Computed values

formula, symmetry, case, functional, remark, isotropic hyperfine parameter a for ²⁷Al [MHz], axial part b of the aluminum-27 hyperfine interaction (A∥ = A_iso + 2b) [MHz]
wurtzite AlN, P63mc, "Be on Al's site next to C on N's site, charge +1, spin 1/2, about Cs symmetry, nucleus: Al with 4 N at 1.87 to 2.02 Å, 3.0 Å from the atom with the most spin, mean of 2 alike", hybrid DFT (HSE06), this charge is never the stable one; the isotropic part lacks core polarization, 31.3, 3.79
alpha-Al2O3, R-3c, "Ir on Al's site, charge +1, spin 1/2, about C3 symmetry, nucleus: Al with 6 O at 1.81 to 2.07 Å, 2.72 Å from the atom with the most spin", PBEsol on HSE06 geometries, the isotropic part lacks core polarization, 8.90, 1.32